DFT results

- gas-phase abstraction Pt(CH3)3Cp + H → Pt(CH2)(CH3)2Cp + H2: transition-state theory with Eckart tunneling on ωB97M-V//ωB97X-D3(BJ) (remark: not checked against measurements) log10(k_∞/k_coll) at 100 °C -6.6, log10(k_∞/k_coll) at 200 °C -5.8, log10(k_∞/k_coll) at 300 °C -5.3, log10(k_∞/k_coll) at 400 °C -4.9
- TiN(111), with a full layer of O in the places of the next N, and H on one O in three, reaction O-H* + MoO2Cl2 → O-MoO2Cl* + HCl at a full inhibitor layer of trimethoxy(propyl)silane (bound by Si(nPr)(OMe)3 + H* → SiC5H13O2* + CH4O; 1.8 per nm²), 1.62 nm² cell, gas at 10 Pa: transition-state theory on r2SCAN+rVV10 (remark: not checked against measurements; from a constrained structure, not a true saddle; other bonds change too; the products lie above the transition state; with estimated vibrations) decadic logarithm of the reaction probability per incident molecule at 400 °C -0.7
- homogeneous gas-phase silylation step Nb(CH3)3Cl2 + Si2H6 → Nb(SiH3)(CH3)3Cl + SiH3Cl: transition-state theory with Eckart tunneling on ωB97M-V//ωB97X-D3(BJ) (remark: not checked against measurements) log10(k_∞/k_coll) at 100 °C -29.9, log10(k_∞/k_coll) at 200 °C -24.9, log10(k_∞/k_coll) at 300 °C -21.6, log10(k_∞/k_coll) at 400 °C -19.3
- clean (110) surface of molybdenum, reaction HexSH → C6H13S* + H* (by S-H scission; HexSH = hexanethiol), surface cell area 1.12 nm², p = 10 Pa: transition-state theory on optB88-vdW//r2SCAN+rVV10 (remark: r2SCAN+rVV10 missed its lab check on sticking probabilities; an upper limit; no saddle was found) decadic logarithm of the reaction probability per incident molecule at 250 °C 0.0
- gas-phase ligand exchange between RhCl(CO)2 and SiH(CH3)3 to form RhH(CO)2 and SiCl(CH3)3: transition-state theory with Eckart tunneling on ωB97M-V//ωB97X-D3(BJ) (remark: not checked against measurements; overstated, as the saddle lies below the reactants) log10(k_∞/k_coll) at 100 °C 0.0, log10(k_∞/k_coll) at 200 °C -0.3, log10(k_∞/k_coll) at 300 °C -1.1, log10(k_∞/k_coll) at 400 °C -1.7
- gas-phase ligand exchange between BCl3 and Si2H6 to form BHCl2 and SiH3SiH2Cl: transition-state theory with Eckart tunneling on ωB97M-V//ωB97X-D3(BJ) (remark: not checked against measurements) log10(k_∞/k_coll) at 100 °C -17.9, log10(k_∞/k_coll) at 200 °C -15.1, log10(k_∞/k_coll) at 300 °C -13.3, log10(k_∞/k_coll) at 400 °C -12.0
- the gas-phase reaction Ru(C2H5)Cp(CO)2 + SiH(NH2)3 → RuHCp(CO)2 + Si(NH2)3(CH2CH3), second reactant: a molecular model of a hydride on nitride; surface modeled: silicon nitride: transition-state theory with Eckart tunneling on ωB97M-V//ωB97X-D3(BJ) (remark: not checked against measurements; part of the path wasn't followed, so the barrier may be higher) log10(k_∞/k_coll) at 100 °C -31.1, log10(k_∞/k_coll) at 200 °C -25.9, log10(k_∞/k_coll) at 300 °C -22.5, log10(k_∞/k_coll) at 400 °C -20.1
- gas-phase protolysis WH2Cp2 + HCl → WH2CpCl + CpH: transition-state theory with Eckart tunneling on ωB97M-V//ωB97X-D3(BJ) (remark: this method missed its lab check on rates; a far lower saddle may exist) log10(k_∞/k_coll) at 100 °C -19.8, log10(k_∞/k_coll) at 200 °C -16.4, log10(k_∞/k_coll) at 300 °C -14.2, log10(k_∞/k_coll) at 400 °C -12.7
- formation of Mo(OH)2Cl3 from MoOCl3 and H2O via gas-phase addition: transition-state theory with Eckart tunneling on ωB97M-V//ωB97X-D3(BJ) (remark: not checked against measurements; may be far slower at low pressure) log10(k_∞/k_coll) at 100 °C -15.7, log10(k_∞/k_coll) at 200 °C -13.5, log10(k_∞/k_coll) at 300 °C -12.0, log10(k_∞/k_coll) at 400 °C -10.9
- gas-phase abstraction Ni(acac)2 + Cl → Ni(CH3C(O)CHC(CH2)O)(acac) + HCl, acac: acetylacetonate: transition-state theory with Eckart tunneling on ωB97M-V//ωB97X-D3(BJ) (remark: not checked against measurements; a ground state's spin is unsure) log10(k_∞/k_coll) at 100 °C -1.8, log10(k_∞/k_coll) at 200 °C -2.0, log10(k_∞/k_coll) at 300 °C -2.2, log10(k_∞/k_coll) at 400 °C -2.2
- protonolysis reaction TaF5 + (CH3)3CNH2 → Ta((CH3)3CNH)F4 + HF in the gas phase: transition-state theory with Eckart tunneling on ωB97M-V//ωB97X-D3(BJ) (remark: this method missed its lab check on rates; the pair may be trapped as a complex) log10(k_∞/k_coll) at 100 °C -10.5, log10(k_∞/k_coll) at 200 °C -9.3, log10(k_∞/k_coll) at 300 °C -8.5, log10(k_∞/k_coll) at 400 °C -7.9
- clean (110) surface of tungsten, reaction MoO2Cl2 → MoO2Cl* + Cl* at a full inhibitor layer of bis(dimethylamino)dimethylsilane (bound by SiMe2(NMe2)2 → SiC4H12N* + C2H6N*; 1.3 per nm²), surface cell area 1.48 nm², p = 10 Pa: transition-state theory on rev-vdW-DF2//r2SCAN+rVV10 (remark: not checked against measurements; an upper limit; with estimated vibrations) decadic logarithm of the reaction probability per incident molecule at 400 °C 0.0